Calculated properties

Task: estimate the PBEsol result for Y2TaNbO8 in #5 (biaxially strained by +1% in the (001) plane).
Answer: longest Y–neighbour distance in the first coordination sphere 2.450 Å and out-of-plane strain ε⊥ for the (001) orientation -0.858 %